the reaction Si3H8* → SiH3SiHSiH3* + H* on Si-terminated tetragonal WSi2(112) precovered with 6.4 Br per nm², 1.24 nm² cell | harmonic transition-state theory on r2SCAN+rVV10//rev-vdW-DF2 (remark: the same calculation in rev-vdW-DF2 missed its lab check on clean surfaces' barriers; the layer has a lower arrangement that the search missed; the surface itself rearranges; the layer rearranges into a higher form than its reference, and a lower one may exist) | log10 of the reaction probability per collision from the gas (300 °C, if the layer doesn't block it): -10.1
CdTe (F-43m) with Sb replacing 6.25% of the Te atoms (9.0×10²⁰ cm⁻³), neutral dopants in a periodic supercell, lattice constants fixed at the undoped r2SCAN+rVV10 values, without SOC | DFT-r2SCAN (remark: the same calculation in HSE06 missed its lab check) | rise of the absorption edge (undoped host with as many holes in rigid bands): 0.386 eV | optical effective mass (undoped host with as many holes in rigid bands): 0.637 m_e | unscreened plasma energy (undoped host with as many holes in rigid bands): 1.40 eV
a single Ti adatom at a B step (with a triangular microfacet) of Rh(111) | transition-state theory on RPBE with PBEsol's prefactor (remark: the same calculation in r2SCAN+rVV10 missed its lab check on barriers) | rate per path of hopping on the terrace (25 °C): 8e+07 s⁻¹ | rate per path of hopping on the terrace (100 °C): 6.6e+08 s⁻¹ | rate per path of hopping on the terrace (250 °C): 7.3e+09 s⁻¹ | rate per path of hopping on the terrace (400 °C): 2.8e+10 s⁻¹
N-modified Cu(110) (8.4 N nm⁻² added to the bare surface), recoil ejection of N from the surface, 6.308 eV primary knock-on atom N in the topmost position, 4 N–Cu bonds to the slab, directed along the normal toward vacuum, 0.72 nm² cell, 0 K, one simulation | r2SCAN molecular dynamics | force pulling the N back (at 5.92 fs): 3.29 eV/Å | force pulling the N back (at 12.81 fs): 3.76 eV/Å | force pulling the N back (at 20.25 fs): 2.82 eV/Å | force pulling the N back (at 32.56 fs): 0.82 eV/Å | force pulling the N back (at 47.75 fs): 0.40 eV/Å | force pulling the N back (at 64.55 fs): 0.18 eV/Å
zinc-blende SiGe (F4̄3m), cobalt substituting for silicon, an ordered alloy, charge -2, spin 3/2, about Td symmetry, nucleus: Co with 4 Ge at 2.36 Å, part of the defect and with the most spin | DFT-HSE06 (remark: transition-metal guests' couplings missed their lab check; the orbital term is left out, and may be large) | principal ⁵⁹Co hyperfine value (smallest in size): -62.2 MHz | principal ⁵⁹Co hyperfine value (middle in size): -62.2 MHz | principal ⁵⁹Co hyperfine value (largest in size): -62.2 MHz | core-polarization part of the isotropic ⁵⁹Co hyperfine coupling: -189 MHz
hexagonal lanthanum oxide, zinc substituting for lanthanum, charge -2, spin 1/2, about Cs symmetry, nucleus: La with 7 O at 2.39 to 2.73 Å, 5.54 Å from the atom with the most spin | DD-PBE0 on HSE06 geometries (remark: this charge is never the stable one; the isotropic part lacks core polarization) | isotropic ¹³⁹La hyperfine coupling a: 27.0 MHz | axial ¹³⁹La hyperfine coupling b (A∥ = a + 2b): 0.94 MHz
pristine TiN(100), surface Ti atom (bonded to 5 N, and to C of the adsorbate; 0.1 Å above the adsorbate-free surface's top heavy atom; one of 2 alike) beside the adsorbed product of the step ZnEt* → Zn* + Et* (earlier: ZnEt2 dissociates at its bond to Et), at a coverage of 0.86/nm² | r2SCAN ΔSCF on r2SCAN+rVV10 geometries (remark: its lab check passed, but had no case like this; its calibration, in a metal, may not carry over; the product may have lower forms) | core-level Ti 2p3/2 binding energy (from the Fermi level, calibrated to one measured line): 455.13 eV
InP (indium phosphide), gallium substituting for phosphorus, charge -1, spin 1/2, about C1 symmetry, nucleus: P with 4 In at 2.56 to 2.57 Å, 4.24 Å from the atom with the most spin | PBEsol on HSE06 geometries | net spin on the atom (in its Voronoi cell): 0.056 electrons
perovskite-phase CaTiO₃ with Ce occupying 1 of the Ti sites in 8 formula units, zero stress, P1, pseudocubic a ≤ b ≤ c | r2SCAN+rVV10 (remark: not checked against measurements; includes local shifts around the defects) | mean polar displacement of Ti along a: 0.013 Å | mean polar displacement of Ti along b: 0.077 Å | mean polar displacement of Ti along c: 0.010 Å
reaction Ru(Me-amd)2(CO)2* + O* → Ru(Me-amd)(CO)2* + CH3NC(CH3)(O)NCH3* on Ru(0001), Me-amd: N,N'-dimethylacetamidinate | rev-vdW-DF2 (remark: this method missed its lab check; the saddle is only one stage's, and another may be higher; the barrier may be far too high, as the path may not begin at the reactant's lowest pose; DFT didn't follow the whole path) | activation barrier from the separately adsorbed reactants: 2.39 eV
alpha-alumina (R3̄c), rhodium substituting for aluminum, charge -2, spin 1, about C3 symmetry, nucleus: O with 4 Al at 1.84 to 2.00 Å, 4.83 Å from the atom with the most spin, mean of 3 alike | DD-PBE0 on HSE06 geometries | isotropic ¹⁷O hyperfine coupling a: -1.25 MHz | axial ¹⁷O hyperfine coupling b (A∥ = a + 2b): -0.28 MHz | quadrupole coupling eQVzz/h of ¹⁷O: 3.05 MHz | net spin on the atom (in its Voronoi cell): 0.003 electrons
GaN (gallium nitride), calcium–arsenic defect pair (Ca_{Ga}–As_{N}), charge +2, spin 1/2, about C1 symmetry, nucleus: Ga with 3 N at 1.88 to 1.89 Å, 2.79 Å from the atom with the most spin | DFT-HSE06 (remark: the isotropic part lacks core polarization) | isotropic ⁶⁹Ga hyperfine coupling a: -14.4 MHz | axial ⁶⁹Ga hyperfine coupling b (A∥ = a + 2b): 5.86 MHz
AlN (aluminum nitride), vacancy–carbon defect pair (Va_{Al}–C_{N}), overall spin moment 1 μB when the defect charge is +3, 0 μB when it is +2 | r2SCAN + one-dimensional multiphonon theory with HSE06 coupling (remark: it has rearranged away from the named sites; the same atoms are lower as another defect; an unsure charge correction; the repulsion is overstated; such values missed their lab check badly, and real capture can be far faster) | direct multiphonon capture cross-section at 300 K (hole capture at charge +2): 1.9e-21 cm²
amorphous indium gallium zinc oxide with an atomic ratio of In:Ga:Zn = 1:1:2, In atom (neighbours O at 2.15, 2.16, 2.19, 2.20, 2.33 and 2.60 Å; nearest metal Zn at 3.16 Å; 3.96 Å from the defect) at an O vacancy holding one H (charge 0; as H on metal; the missing O was bonded to 1 In, 1 Ga and 1 Zn; nearest metals In at 2.0 Å, Zn at 2.2 Å, Ga at 2.4 Å, Zn at 3.1 Å and Zn at 3.2 Å) | LAK on r2SCAN geometries (remark: a learned potential made the glass; it may ionize in a larger cell; this form is never the stable one in HSE06) | net s spin on the atom (in its PAW sphere): 0.005 electrons | net p spin on the atom (in its PAW sphere): 0.002 electrons | net d spin on the atom (in its PAW sphere): 0.000 electrons
atomic Sb on single-layer graphene (isolated adatom) | rev-vdW-DF2 (remark: the same calculation in r2SCAN+rVV10 missed its lab check on barriers; a barrier under about 0.01 eV isn't resolved; the search for paths was incomplete) | hopping diffusion barrier in the easiest direction: 0.001 eV
bare Ge(100) in the p(2×2) buckled-dimer reconstruction, C atom (in C4H12NSi; bonded to 3 H and C; one of 2 alike) of the adsorbed product of the step SiH2(NEt2)2 → SiH2(NEt2)* + NEt2*, at a coverage of 0.78/nm² | HSE06 ΔSCF on r2SCAN+rVV10 geometries (remark: its lab check passed, but had no case like this; the product may have lower forms) | core-level C 1s binding energy (from the vacuum level of the adsorbate-free surface, calibrated to one measured line): 289.12 eV
Y-substituted polar orthorhombic HfO₂ with Y on 12.5% of cation sites and 3.12% of the O sites vacant to compensate it, film orientation (111), biaxial strain -2%, alloy model: one Hf₂₈Y₄O₆₂ SQS, domain state: single, tensor axes: 1 = long axis, 3 = P direction from the fluorite reference | DFT (LDA) (remark: not checked against measurements) | piezoelectric constant e33: -1.19 C/m² | piezoelectric constant e31: -0.16 C/m² | piezoelectric constant e32: -1.02 C/m² | piezoelectric constant e15: 0.20 C/m² | piezoelectric constant e24: 0.75 C/m²
amorphous InGaZnO4, Ga atom (bonded to 5 O; 3.29 Å from the defect) at an O vacancy with one H 2.1 Å away (charge -1; as H on metal; the missing O was bonded to 1 Ga and 2 Zn; the metals nearest to the vacant site are Zn at 1.4 Å, Ga at 1.6 Å, Zn at 2.8 Å, Zn at 3.4 Å and Zn at 3.6 Å) | HSE06 on r2SCAN geometries (remark: such values missed their lab check; a learned potential made the glass; metals trap two of the electrons, and in HSE06 such forms are almost never as stable as charge +1) | quadrupole coupling C_Q of ⁷¹Ga: -17.4 MHz
zircon-type hafnium silicate, titanium–lanthanum defect pair (Ti_{Hf}–La_{Hf}), charge -1, atom: O with 1 Si at 1.58 Å, 1 Hf at 1.98 Å and 1 Ti at 2.69 Å, 2.7 Å from the defect | r2SCAN ΔSCF (remark: such values missed their lab check) | core-level O 1s binding-energy shift (relative to the perfect crystal): -0.93 eV | initial-state part of the O 1s shift (relative to the perfect crystal): -0.91 eV | final-state (screening) part of the O 1s shift (relative to the perfect crystal): -0.02 eV
AlSb (F-43m), Si on Al's site at the Sb core of the 30° Shockley partial, Burgers vector 1/6⟨112⟩, line along ⟨110⟩, glide plane (111), core structure: glide set, with its core atoms paired along the line, one defect per 17.5 Å of line | HSE06 on r2SCAN geometries (remark: not checked against measurements; includes the potential of a charged line, which depends on the cell) | transition level above the bulk valence band (+1/-1, at the core): 0.76 eV
a Si dangling bond (backed by two Si and one O) with added O near the interface of SiO2 on Si0.75Ge0.25(001) strained to Si, 0.8 Å into the Si0.75Ge0.25 from interface 2 | DFT-r2SCAN (remark: one site in one model; the site was built around H, so may be tight; a lower structure may be missing; the passivant also bonds to other atoms; not checked against measurements) | binding energy (positive if bound) relative to a free O atom (charge +1 before and after): 6.02 eV | binding energy (positive if bound) relative to a free O atom (charge 0 before and after): 6.26 eV | binding energy (positive if bound) relative to a free O atom (charge -1 before and after): 7.10 eV | binding energy (positive if bound) relative to a free O atom (Fermi level at the VBM of Si0.75Ge0.25): 6.20 eV | binding energy (positive if bound) relative to a free O atom (Fermi level at mid-gap of Si0.75Ge0.25): 6.49 eV | binding energy (positive if bound) relative to a free O atom (Fermi level at the CBM of Si0.75Ge0.25): 6.78 eV
GaAs (gallium arsenide), titanium interstitial, charge +2, spin 1, about C3v symmetry, nucleus: As with 4 Ga at 2.48 to 2.52 Å and 1 Ti at 2.87 Å, 2.87 Å from the atom with the most spin, mean of 3 alike | PBEsol on HSE06 geometries (remark: the isotropic part lacks core polarization; in a test radical the isotropic part was over 25% off the all-electron value) | isotropic ⁷⁵As hyperfine coupling a: 1.99 MHz | axial ⁷⁵As hyperfine coupling b (A∥ = a + 2b): 11.9 MHz
initially bare W(110), after adsorbing 3.5 N per nm², 0.85 nm² cell | r2SCAN+rVV10 (remark: from a provisional projection) | mean N-W ICOHP (added N bonded to 3 W): -5.26 eV | mean N-W bond order ICOBI (added N bonded to 3 W): 0.74
β-Si₃N₄(0001) surface with 6.0 OH and 6.0 NH groups per nm², C atom (in C12H33HfN4; bonded to 3 H and N; C-N 1.45 Å; one of 3 alike) of reacted Hf(NEtMe)4 (turned into C12H33HfN4 (with H from the slab, on O)), at a coverage of 0.67/nm² | PBEsol ΔSCF on r2SCAN+rVV10 geometries (remark: its lab check passed, but had no case like this; the surface is metastable, as it has a lower form; other products may be lower) | core-level C 1s binding energy (from the vacuum level of the adsorbate-free surface, calibrated to one measured line): 290.88 eV
cubic yttrium oxide, nitrogen–aluminum defect pair (N_{O}–Al_{Y}), charge 0, spin 1/2, on the Y site with 6 O at a mean 2.28 Å, about C1 symmetry, nucleus: Y with 5 O at 2.23 to 2.34 Å and 1 N at 2.46 Å, 2.46 Å from the atom with the most spin | DFT-HSE06 (remark: the isotropic part lacks core polarization) | principal ⁸⁹Y hyperfine value (smallest in size): 5.55 MHz | principal ⁸⁹Y hyperfine value (middle in size): 6.16 MHz | principal ⁸⁹Y hyperfine value (largest in size): 6.55 MHz
gas-phase dissociative electron attachment e⁻ + Co(NH2)(cod) → Co(cod) + NH2⁻, cod: 1,5-cyclooctadiene | ωB97M-V//ωB97X-D3(BJ) (remark: not checked against measurements; spin-contaminated) | thermochemical threshold energy at 0 K: 2.66 eV
SiH₂Cl₂* → SiHCl₂* + H* on the Ni-terminated (100) surface of δ-Ni₂Si (b < a < c setting) with 2.9 PF₃/nm² preadsorbed, supercell area of 1.05 nm² | RPBE//rev-vdW-DF2 (remark: the layer rearranges into a higher form than its reference, and a lower one may exist) | reverse activation barrier from the separately adsorbed products: 0.32 eV | energy of the transition state relative to the gas-phase reactant: -0.31 eV | energy of the transition state less that on the clean surface, both relative to the gas: 0.63 eV
amorphous indium gallium zinc oxide with an atomic ratio of In:Ga:Zn = 1:2:1, Ga atom (with a share of the trapped electrons; neighbours O at 1.85, 1.87 and 1.87 Å; nearest metal Zn at 2.48 Å; 1.28 Å from the defect) at an O vacancy (charge 0; the missing O was bonded to 2 Ga and 2 Zn; nearest metals Ga at 1.3 Å, Zn at 1.8 Å, Zn at 2.0 Å, Ga at 2.4 Å and Ga at 3.2 Å) | r2SCAN ΔSCF (remark: not checked against measurements; a learned potential made the glass; includes a lasting rearrangement of the glass) | core-level Ga 2p binding-energy shift (relative to its element's mean in the defect-free film): -0.28 eV
reaction Al(C2H5)2(Cp)* → Al(C2H5)2* + (Cp)* on Al-terminated D023-ZrAl3(110) | harmonic transition-state theory on rev-vdW-DF2 (remark: this method missed its lab check on barriers; a reactant or product has no intact minimum) | log10 of the forward rate constant in s⁻¹ (200 °C): 8.0 | log10 of the forward rate constant in s⁻¹ (300 °C): 8.9 | log10 of the forward rate constant in s⁻¹ (400 °C): 9.6 | log10 of the reaction probability per collision from the gas (300 °C): 0.0
HCl adsorbed on Si-terminated PtSi(011) (axes b < a < c) carrying 10.1 preadsorbed F per nm², supercell area of 1.58 nm² | optB88-vdW//rev-vdW-DF2 (remark: the same calculation in rev-vdW-DF2 missed its lab check on clean surfaces; the surface itself rearranges; the layer rearranges into a lower form than its reference; an adsorbed state may be short-lived; the layer has a lower arrangement that the search missed; may include a further rebuilding of the surface) | adsorption energy (negative if bound): -0.18 eV | change in adsorption energy from the clean surface (positive if weaker): 0.10 eV
fluorinated monoclinic ZrO2(-111), with 18.0 F per nm², ligand transfer F* + TiCl4 → Cl* + TiFCl3, which hands Cl to a top Zr atom (originally bonded to 5 F and 3 O; already with 2 Cl in place of as many F), 1.33 nm² cell | r2SCAN+rVV10 (remark: this method missed its lab check on barriers; a lower path may exist; other bonds change too; the products lie above the transition state; the saddle covers only part of the step; the starting surface has a lower form; the surface is metastable, as it has a lower form) | transition-state energy (relative to the separated reactants): -0.37 eV
reactant complex of the gas-phase abstraction Pt(MeCp)(CH3)3 + F → Pt(MeCp)(CH2)(CH3)2 + HF, calculated as a doublet | ωB97X-D3(BJ) | C-H distance (bond that the reaction breaks): 1.10 Å | C-H Mayer bond order (bond that the reaction breaks): 0.95 | F-H distance (bond that the reaction forms): 2.51 Å | F-H Mayer bond order (bond that the reaction forms): 0.00